Simulation summary

| formula | system | method | remark | result |
|---|---|---|---|---|
| ABC-type thermal ALD of Rh on Rh(100) (A = [RhCl(PF3)2]2, B = O2, C = H2) | doses: 10 Pa for 2 s then 100 Pa for 10 s then 100 Pa for 10 s, with 5 s purges | a mean-field microkinetic model on r2SCAN+rVV10//rev-vdW-DF2 (worse than guessing on published processes) | this model missed its lab check; saturation is unsure, as dense layers rebuild the surface; self-limited growth | net Rh deposition per ALD cycle at 100 °C 16 atoms/nm²; net Rh deposition per ALD cycle at 200 °C 7.3 atoms/nm²; net Rh deposition per ALD cycle at 300 °C 8.2 atoms/nm²; net Rh deposition per ALD cycle at 400 °C 8.8 atoms/nm² |
| thermal ALD recipe for RhAl that doses [RhCl(CO)2]2 first, AlCl3 second and H2 last onto (110)-oriented, Al/Rh-terminated RhAl | doses: 10 Pa for 2 s then 100 Pa for 10 s then 100 Pa for 10 s, with 5 s purges | a mean-field microkinetic model on optB88-vdW//rev-vdW-DF2 (worse than guessing on published processes) | this model missed its lab check; growth from the precursor alone may be false; the model has no sink for the precursor's carbon, so any that stays limits growth; unlimited, CVD-like growth from an endless supply of gas, off the film's composition | net Rh deposition per ALD cycle at 400 °C 78 atoms/nm² |